First-principles data

r²SCAN gives KGdHfO4 in Pbcm a theoretical density of 6.87 g/cm3, an E_hull (compound itself excluded from the hull) of 13 meV atom⁻¹ and a cohesive energy Ec of 6.55 eV atom⁻¹.
r²SCAN+rVV10 predicts that Cs3SbO4 in Pmmn has a theoretical density of 4.94 g/cm3, an E_hull (compound itself excluded from the hull) of 6 meV atom⁻¹ and a cohesive energy Ec of 3.83 eV atom⁻¹.
r²SCAN+rVV10 gives PdAg2Se in Cmcm a theoretical density of 9.21 g/cm3, an E_hull (compound itself excluded from the hull) of 43 meV atom⁻¹, a cohesive energy Ec of 3.53 eV atom⁻¹ and a density of states at the Fermi level of 0.12 per eV per atom.
r²SCAN+U gives Li4MoO5 in I4, no. 79 a theoretical density of 3.82 g/cm3 and an E_hull (compound itself excluded from the hull) of 33 meV atom⁻¹.
r²SCANh predicts that HfTa7V7WO40 in Cm, no. 8 has a theoretical density of 4.75 g/cm3 and an E_hull (compound itself excluded from the hull) of 30 meV atom⁻¹.
r²SCAN predicts that Li2SiO3 (dilithium metasilicate) in Cmc21, no. 36 has a theoretical density of 2.55 g/cm3, an E_hull (compound itself excluded from the hull) of -42 meV atom⁻¹ and a cohesive energy Ec of 5.46 eV atom⁻¹. Measurements on it find a density of 2.52 g/cm³ (298 K).
r²SCAN predicts that Bi9VO16 in P4/n, no. 85 has a theoretical density of 8.57 g/cm3, an E_hull (compound itself excluded from the hull) of 7 meV atom⁻¹ and a cohesive energy Ec of 4.20 eV atom⁻¹.
r²SCAN predicts that Ag3VO4 (silver orthovanadate) in P-43n, no. 218 has a theoretical density of 6.41 g/cm3, an E_hull (compound itself excluded from the hull) of 33 meV atom⁻¹ and a cohesive energy Ec of 4.31 eV atom⁻¹.
r²SCAN gives Ni7Zn4Te2 in P4mm, no. 99 a theoretical density of 8.63 g/cm3, an E_hull (compound itself excluded from the hull) of 68 meV atom⁻¹, a cohesive energy Ec of 3.48 eV atom⁻¹ and a density of states at the Fermi level of 0.49 per eV per atom.
r²SCAN predicts that Sc2Co3Si5 in C2/c, no. 15 has a theoretical density of 4.99 g/cm3, an E_hull (compound itself excluded from the hull) of -3 meV atom⁻¹, a cohesive energy Ec of 5.24 eV atom⁻¹ and a density of states at the Fermi level of 0.28 per eV per atom.
r²SCAN+rVV10 predicts that NiTe3 in Pnnm, no. 58 has a theoretical density of 7.33 g/cm3, an E_hull (compound itself excluded from the hull) of 58 meV atom⁻¹, a cohesive energy Ec of 3.23 eV atom⁻¹ and a density of states at the Fermi level of 0.46 per eV per atom.
r²SCAN gives HfWN2 in P63/mmc, no. 194 a theoretical density of 14.96 g/cm3, an E_hull (compound itself excluded from the hull) of 468 meV atom⁻¹, a cohesive energy Ec of 6.81 eV atom⁻¹ and a density of states at the Fermi level of 0.18 per eV per atom.
GGA-PBEsol predicts that TaTeSe in P-3m1 has a theoretical density of 8.93 g/cm3, an E_hull (compound itself excluded from the hull) of 50 meV atom⁻¹ and a density of states at the Fermi level of 1.04 per eV per atom.
GGA-PBEsol predicts that Ti9O2N8 in R-3m, no. 166 has a theoretical density of 5.08 g/cm3, an E_hull (compound itself excluded from the hull) of 30 meV atom⁻¹ and a density of states at the Fermi level of 0.40 per eV per atom.
r²SCAN predicts that NbCo6Sn3 in P63/m, no. 176 has a theoretical density of 8.39 g/cm3, an E_hull (compound itself excluded from the hull) of 250 meV atom⁻¹, a cohesive energy Ec of 4.30 eV atom⁻¹ and a density of states at the Fermi level of 0.57 per eV per atom.
GGA-PBEsol predicts that Ba6Sr4La2Cu3O6N6 in Immm, no. 71 has a theoretical density of 5.89 g/cm3, an E_hull (compound itself excluded from the hull) of 50 meV atom⁻¹ and a density of states at the Fermi level of 0.29 per eV per atom.
r²SCAN predicts that Li4Ba3SrAs4 in P-3m1, no. 164 has a theoretical density of 4.33 g/cm3, an E_hull (compound itself excluded from the hull) of 0 meV atom⁻¹ and a cohesive energy Ec of 3.33 eV atom⁻¹.
r²SCAN gives Ba3MoO6 in P21/c, no. 14 a theoretical density of 5.94 g/cm3, an E_hull (compound itself excluded from the hull) of 23 meV atom⁻¹ and a cohesive energy Ec of 5.67 eV atom⁻¹.
r²SCAN+U gives KNi3TeO8 in R-3 a theoretical density of 4.09 g/cm3.
r²SCAN+rVV10 gives Ca7Cd4Sb4Te5 in R-3m, no. 166 a theoretical density of 5.08 g/cm3, an E_hull (compound itself excluded from the hull) of 6 meV atom⁻¹ and a cohesive energy Ec of 3.46 eV atom⁻¹.
r²SCAN gives Ti2Al2N in R-3m a theoretical density of 3.91 g/cm3, a cohesive energy Ec of 5.25 eV atom⁻¹ and a density of states at the Fermi level of 0.537 per eV per atom.
r²SCAN predicts that PbAs2O6 in P63/mcm, no. 193 has a theoretical density of 6.58 g/cm3, an E_hull (compound itself excluded from the hull) of -67 meV atom⁻¹ and a cohesive energy Ec of 4.24 eV atom⁻¹. Measurements on PbAs2O6 (P-31m) find a density of 6.42 g/cm³ (288 K, specific gravity 15/15 C, crystalline salt).
r²SCAN+rVV10 gives NaBiS2 (sodium bismuth disulfide) in R-3m, no. 166 a theoretical density of 5.23 g/cm3, an E_hull (compound itself excluded from the hull) of -95 meV atom⁻¹ and a cohesive energy Ec of 3.35 eV atom⁻¹.
r²SCAN gives scheelite hafnium germanate a theoretical density of 8.45 g/cm3, an E_hull (compound itself excluded from the hull) of -14 meV atom⁻¹ and a cohesive energy Ec of 6.42 eV atom⁻¹.